## trigonal Cs3AgCo2Cl8 (#164)
r2SCAN+U+rVV10 results
energy separation to the next valence band of the same spin: 0.12 eV

## triclinic AgSnF6 (#2)
r2SCAN results
slope of E_g versus pressure: -1.8 meV/GPa
computed band gap volume deformation potential: 0.03 eV
computed hydrostatic deformation potential of the lowest direct gap (dE/d ln V): 0.06 eV
volume scaling exponent of the magnetic moment: -0.04
bulk modulus B: 19.7 GPa

## La4O3N (Cmmm)
r2SCAN results
principal EFG component V_zz at the N site: -0.13 ×10²¹ V/m²
N-site field-gradient asymmetry parameter: 0.28
magnitude of C_Q(N): 0.063 MHz
highest zero-field quadrupole resonance frequency of the N nuclei: 0.051 MHz

## orthorhombic Cu6Zn6Sn (#71)
r2SCAN results
width of the hyperbolic region: 0.00 eV
average interband ε₂ between 800 and 2500 nm: 86